DFT results

According to HSE06 on r2SCAN geometries, an O atom (bonded to 2 In and 2 Ga; 3.76 Å from the defect) at interstitial H (charge +1; as a hydroxyl; nearest metals In at 2.6 Å, Ga at 2.6 Å, In at 2.8 Å, In at 3.1 Å and In at 3.1 Å) in a-In–Ga–Zn–O with cation ratio In:Ga:Zn = 3:2:1 (remark: such values missed their lab check; a learned potential made the glass; includes a lasting rearrangement of the glass) has a ¹⁷O quadrupolar coupling constant C_Q of 2.08 MHz.
At the LAK on r2SCAN geometries level, an O atom (bonded to 2 In, 1 Ga and 1 Zn at 1.85 to 2.47 Å) in InGaZnO₄ (amorphous, low density, 4.75 g/cm³) (defect-free, quenched sample 1) (remark: such values missed their lab check; a learned potential made the glass) shows a ¹⁷O quadrupolar coupling constant C_Q of -2.98 MHz.
At the r2SCAN level, an O atom (bonded to 3 In and 1 Ga; 3.41 Å from the defect) at an O vacancy (charge 0; the missing O was bonded to 4 In; nearest metals In at 2.0 Å, In at 2.0 Å, In at 2.5 Å, In at 3.0 Å and Zn at 3.4 Å) in a-In–Ga–Zn–O with cation ratio In:Ga:Zn = 10:1:1 (remark: such values missed their lab check; a learned potential made the glass; it may ionize in a larger cell) shows a ¹⁷O quadrupolar coupling constant C_Q of 1.90 MHz and an EFG tensor asymmetry of 0.87.
At the LAK on r2SCAN geometries level, an O atom (bonded to 1 In and 2 Ga; 2.79 Å from the defect) at an O vacancy holding two H (charge +2; as one H on metal and a hydroxyl; the missing O was bonded to 1 In and 2 Ga; nearest metals Ga at 1.8 Å, Ga at 1.9 Å, In at 2.4 Å, Ga at 3.4 Å and In at 3.8 Å) in amorphous In-Ga mixed oxide with a molar In-to-Ga ratio of 1:1 (remark: such values missed their lab check; a learned potential made the glass) shows a ¹⁷O quadrupolar coupling constant C_Q of 4.62 MHz.